DFT results

Within binary-encounter-Bethe (BEB) theory on Hartree-Fock orbitals with an ωB97M-V threshold, gaseous Ni(MeCp)2 (name: bis(methylcyclopentadienyl)nickel) (remark: not checked against measurements; Hartree-Fock's electronic state may differ from DFT's) is found to have a kiz (Maxwellian, Te = 2 eV) of 1.7e-15 m³/s, a kiz (Maxwellian, Te = 3 eV) of 9.2e-15 m³/s, a kiz (Maxwellian, Te = 5 eV) of 4.6e-14 m³/s and a kiz (Maxwellian, Te = 10 eV) of 2.1e-13 m³/s.
gaseous GaBr3(NHMe2) (name: tribromo(dimethylamine)gallium) was studied in binary-encounter-Bethe (BEB) theory on Hartree-Fock orbitals with an ωB97M-V threshold (remark: not checked against measurements), where its kiz (Maxwellian, Te = 2 eV) equals 5.7e-16 m³/s, its kiz (Maxwellian, Te = 3 eV) equals 4.9e-15 m³/s, its kiz (Maxwellian, Te = 5 eV) equals 3.2e-14 m³/s and its kiz (Maxwellian, Te = 10 eV) equals 1.6e-13 m³/s.
Within binary-encounter-Bethe (BEB) theory on Hartree-Fock orbitals with an ωB97M-V threshold, gaseous RuMeF3 (name: trifluoro(methyl)ruthenium) (remark: not checked against measurements; Hartree-Fock's electronic state may differ from DFT's; a ground state's spin is unsure) is found to have a kiz (Maxwellian, Te = 2 eV) of 4.6e-17 m³/s, a kiz (Maxwellian, Te = 3 eV) of 5.6e-16 m³/s, a kiz (Maxwellian, Te = 5 eV) of 5.6e-15 m³/s and a kiz (Maxwellian, Te = 10 eV) of 4.2e-14 m³/s.
gaseous SbMe3 (name: trimethylantimony) was studied in binary-encounter-Bethe (BEB) theory on Hartree-Fock orbitals with an ωB97M-V threshold (remark: not checked against measurements), where its kiz (Maxwellian, Te = 2 eV) equals 6.5e-16 m³/s, its kiz (Maxwellian, Te = 3 eV) equals 4.2e-15 m³/s, its kiz (Maxwellian, Te = 5 eV) equals 2.3e-14 m³/s and its kiz (Maxwellian, Te = 10 eV) equals 1.1e-13 m³/s.